DFT results

DFT-r2SCAN run on tetragonal Cs3PtO4 (space group I4/mmm) finished: ab-plane hole mass = 9.2 mₑ, effective mass of holes in the c direction = 5.9 mₑ
r²SCAN+rVV10 run on monoclinic LaCuSe2 (space group P2/m) finished: hole effective mass at 13° from the c axis = 0.72 mₑ, b-axis hole effective mass = 0.90 mₑ, hole effective mass at 13 degrees from the direction perpendicular to the bc plane = 1.3 mₑ
DFT-r2SCAN run on trigonal Rb3OsBr2F6 (space group P-3m1) finished: ab-plane hole mass = 26 mₑ, effective mass of holes in the c direction = 5.6 mₑ
r²SCAN+rVV10 run on trigonal BiSnSe (space group P3m1) finished: ab-plane hole mass = 0.17 mₑ, effective mass of holes in the c direction = 0.85 mₑ
DFT-r2SCAN run on paracelsian (BaAl2Si2O8) finished: hole effective mass at 10° from the c axis = 23 mₑ, b-axis hole effective mass = 34 mₑ, hole effective mass at 10 degrees from the direction perpendicular to the bc plane = 46 mₑ
DFT-r2SCAN run on orthorhombic Eu2Si5N8 (space group Pmn2_1) finished: effective mass of holes in the a direction = 20 mₑ
r²SCAN+rVV10 run on trigonal RbCaBiCl6 (space group P-31c) finished: ab-plane hole mass = 15 mₑ, effective mass of holes in the c direction = 32 mₑ
r²SCAN+U run on KMo3O6(PO4)2 (space group P21/m) finished: b-axis hole effective mass = 1.9 mₑ
r²SCAN+rVV10 run on triclinic Tl3OsBr7 (space group P1) finished: hole effective mass at 21 degrees from the direction perpendicular to the bc plane = 3.6 mₑ, hole mass m_h at 24° off the b-axis = 4.7 mₑ, hole effective mass along a direction 18° from [1−11] = 10 mₑ
DFT-r2SCAN run on monoclinic ReP2O7 (space group P2_1) finished: hole effective mass at 20° from the a axis = 5.9 mₑ, b-axis hole effective mass = 7.9 mₑ, hole effective mass at 20° from the c* axis = 20 mₑ
r²SCAN+rVV10 run on rhombohedral NaB6C6N12H30I (space group R-3) finished: ab-plane hole mass = 36 mₑ, effective mass of holes in the c direction = 24 mₑ
DFT-r2SCAN run on hexagonal GaAmO3 (space group P6_3/mmc) finished: ab-plane hole mass = 2.2 mₑ
r²SCAN+rVV10 run on monoclinic YInI6 (space group C2) finished: hole effective mass along a direction 4° from [101] = 0.69 mₑ, hole effective mass along a direction 4° from [10−1] = 2.6 mₑ, b-axis hole effective mass = 3.5 mₑ
r²SCAN+rVV10 run on monoclinic GeSi2As3 (space group C2/m) finished: effective mass of holes in the a direction = 0.26 mₑ, b-axis hole effective mass = 0.62 mₑ, hole effective mass perpendicular to the ab plane = 7.5 mₑ
r²SCAN+rVV10 run on tetragonal Rb2OsCl4F2 (space group I4/mmm) finished: ab-plane hole mass = 1.5 mₑ
r²SCAN+rVV10 run on monoclinic Cs2NbSe2S (space group C2/m) finished: b-axis hole effective mass = 1.4 mₑ, effective mass of holes in the c direction = 15 mₑ